Task: estimate the r²SCAN+rVV10 result for an unsupported 8-cation-layer (110) slab cleaved from ferroelectric o-HfO2 (Pca21) (c as polar axis, peroxo groups on both surfaces from 3 additional O per 36 Å² on each) (remark: not checked against measurements).
Answer: layer-averaged cation Bader charge (cation layer 7, numbered from the side with the higher vacuum level) 2.65 e and layer-averaged cation Bader charge (cation layer 8, numbered from the side with the higher vacuum level) 2.60 e